Calculated properties

| Formula | Space group | Method | Worst-axis resistivity scaling figure of merit ρ_0 × λ [×10⁻¹⁶ Ω m²] |
|---|---|---|---|
| SrAg2SnSi | I4mm | r²SCAN | 18.6 |
| tetragonal Pt3CuZn2 | P4/mmm, tetragonal | r²SCAN | 9.99 |
| Sc2Cu2Ga3 | Cmcm | r²SCAN | 26.1 |
| orthorhombic Rh7Zn5B3 | Pmma, orthorhombic | r²SCAN | 56.9 |